First-principles data

DFT-HSE06 predicts that La₃FeC₃ (Cmcm) (remark: doubtful: it includes the strain energy of another functional's geometry) has an E_f of 0.01 eV per atom.
BEEF-vdW gives Ba₂SrMg (P4mm) (remark: doubtful: it includes the strain energy of another functional's geometry) an E_f of -0.01 eV per atom.
SCAN+rVV10 predicts that BaPd₄Ge₄ (I4/m) (remark: doubtful: it includes the strain energy of another functional's geometry) has an E_f of -0.60 eV per atom.
DFT-r2SCAN predicts that FeAl (Imma) has an E_f of -0.22 eV per atom. Experiment gives FeAl (Pm-3m) a formation enthalpy of -51.04 kJ/mol (298 K).
DFT-HSE06 predicts that ordered GeTe₀.₅S₁.₅ (C2) has an E_f of -0.27 eV per atom.
vdW-DF2 gives In₂GaAs₂Sb (P3̄m1) (remark: doubtful: it includes the strain energy of another functional's geometry) an E_f of 0.23 eV per atom.
PET-OMat-S (machine-learned potential) gives AgCuAl3 (I4mm) an E_f of -0.08 eV per atom.
PET-MAD-S 1.6 (machine-learned potential) gives Ba2PtCu (R3m) an E_f of -0.55 eV per atom.
DFT-r2SCAN gives La2AsSb (P63/mmc) an E_f of -1.61 eV per atom.
DFT-r2SCAN gives Sc₅AgSe₄S₄ (Imm2) an E_f of -1.84 eV per atom.
PET-OMat-S+D3(BJ) (machine-learned potential) gives RbNaMg₂P₂ (P4mm) an E_f of -0.62 eV per atom.
DFT-r2SCAN predicts that Ca₆Pd₅Ag (Cmmm) has an E_f of -0.61 eV per atom.
DFT-PBEsol gives CeRh2Ge2 (I4/mmm) an E_f of -0.86 eV per atom.
DFT (LDA) gives CuSbSe (Pnma) (remark: doubtful: it includes the strain energy of another functional's geometry) an E_f of -0.07 eV per atom.
PET-OMat-S (machine-learned potential) predicts that Ta₃Mo₃C₄ (P4mm) has an E_f of -0.32 eV per atom.
PET-OMat-S+D3(BJ) (machine-learned potential) gives Al3Ga3N2P3As (Cm) an E_f of -0.47 eV per atom.
DFT-r2SCAN predicts that La₂Pd₂Au₃ (C2/m) has an E_f of -0.84 eV per atom.
BEEF-vdW gives ZrPd₂Zn₂ (P4/mbm) (remark: doubtful: it includes the strain energy of another functional's geometry) an E_f of -0.45 eV per atom.
DFT-r2SCAN predicts that Pb₈Sn₂Se₆TeS₃ (Pm) (remark: doubtful: it includes the strain energy of another functional's geometry) has an E_f of -0.59 eV per atom.
rVV10 predicts that NbWS₃Te (Pmm2) has an E_f of -0.80 eV per atom.
SOGGA predicts that Rb₂LiTiCl₆ (P3̄m1) (remark: doubtful: it includes the strain energy of another functional's geometry) has an E_f of -1.83 eV per atom.
DFT-PBEsol predicts that Sr₅N₂Se₂ (C2/m) has an E_f of -1.21 eV per atom.
MACE-MPA-0 (machine-learned potential) gives ZrSn₃Te₄S₄ (P2/m) (remark: doubtful: it includes the strain energy of another functional's geometry) an E_f of -0.45 eV per atom.
DFT-r2SCAN gives MgTi₂Sn (P4/mmm) an E_f of -0.20 eV per atom.
OFR2 gives Sc₂GeO₅ (C2/c) (remark: doubtful: it includes the strain energy of another functional's geometry) an E_f of -2.96 eV per atom.
r²SCAN+rVV10 gives TaSn₃Te₅SSe₂ (Pm) an E_f of -0.34 eV per atom.
DFT-r2SCAN gives YSc₂Sb₃ (I4/mmm) an E_f of -1.20 eV per atom.
DFT-r2SCAN gives Sr2ZnPBi (Cmc21) an E_f of -0.96 eV per atom.
AM05 gives Nb₃VN₅ (Cm) (remark: doubtful: it includes the strain energy of another functional's geometry) an E_f of -1.33 eV per atom.
DFT (LDA) gives Hg2MgO3 (Cmc21) (remark: doubtful: it includes the strain energy of another functional's geometry) an E_f of -1.24 eV per atom.
PET-MAD-S 1.6 (machine-learned potential) gives IrRh2 (I41/amd) an E_f of -0.01 eV per atom.
DFT-HSE06 gives LaZnGa₃ (P2₁/m) (remark: doubtful: it includes the strain energy of another functional's geometry) an E_f of -0.48 eV per atom.